Simulation summary

* BeUO4 (space group Cmcm), compare: mixture: PBE bandgap (GGA-PBE) 1.80 eV